- C14H8N2O8 (space group Aea2, No. 41): r2SCAN+rVV10 principal EFG component Vzz at the N site -9.92 ×10²¹ V/m², EFG asymmetry (N) 0.28, modulus of the nitrogen nuclear quadrupole coupling e²Qq/h 4.90 MHz, highest nuclear quadrupole resonance frequency of nitrogen 4.02 MHz
- MgGeF6 (space group P312): DFT-r2SCAN principal EFG component Vzz at the Mg site -0.42 ×10²¹ V/m², EFG asymmetry (Mg) 0.00, modulus of the magnesium nuclear quadrupole coupling e²Qq/h 2.01 MHz, highest nuclear quadrupole resonance frequency of magnesium 0.604 MHz, principal EFG component Vzz at the Ge site -0.97 ×10²¹ V/m², EFG asymmetry (Ge) 0.00
- calcium cobalt carbide (CaCoC) (space group P-1, No. 2): DFT-r2SCAN principal EFG component Vzz at the Ca site -3.97 ×10²¹ V/m², EFG asymmetry (Ca) 0.92, modulus of the calcium nuclear quadrupole coupling e²Qq/h 3.92 MHz, highest nuclear quadrupole resonance frequency of calcium 0.762 MHz, principal EFG component Vzz at the Co site -6.50 ×10²¹ V/m², EFG asymmetry (Co) 0.04
- MoRb2O2F4 (space group Ama2, No. 40): DFT-r2SCAN principal EFG component Vzz at the Mo site 12.3 ×10²¹ V/m², EFG asymmetry (Mo) 0.43, modulus of the molybdenum nuclear quadrupole coupling e²Qq/h 6.55 MHz, highest nuclear quadrupole resonance frequency of molybdenum 1.90 MHz, principal EFG component Vzz at the O site 5.77 ×10²¹ V/m², EFG asymmetry (O) 0.28